First-principles data

Task: estimate the HSE06 on r²SCAN+rVV10 geometries result for the 6-cation-layer CeO<sub>2</sub>(100) slab (fluorite, Fm-3m) in vacuum (with 1 H2O taken up on each face per 29 Å² cell) (remark: not checked against measurements).
Answer: energy relative to the bulk cubic (fluorite, Fm-3m) phase and free H2O at 0 K 229.6 meV per cation